First-principles data

| Compound | Space group | System | Functional | Remark | Initial-state O 1s binding-energy shift from the perfect crystal (one atom 2.2 Å from the defect's centre) [eV] | Initial-state O 1s binding-energy shift from the perfect crystal (one atom 2.3 Å from the defect's centre) [eV] | Initial-state O 1s binding-energy shift from the perfect crystal (one atom 2.5 Å from the defect's centre) [eV] | Initial-state O 1s binding-energy shift from the perfect crystal (one atom 2.6 Å from the defect's centre) [eV] | Initial-state O 1s binding-energy shift from the perfect crystal (one atom 2.8 Å from the defect's centre, the lower in value of 2 sorts there) [eV] | Initial-state O 1s binding-energy shift from the perfect crystal (one atom 2.8 Å from the defect's centre, the higher in value of 2 sorts there) [eV] |
|---|---|---|---|---|---|---|---|---|---|---|
| HfZrO4 | Pc | N on O's site next to Y on Zr's site, polar orthorhombic phase, Hf and Zr in alternate (001) planes, charge +2, on the O site with 2 Hf at 2.04 to 2.13 Å and 1 Zr at 2.17 Å | r2SCAN | such values missed their lab check | 2.65 | 0.43 | 0.06 | 0.54 | -0.02 | 2.55 |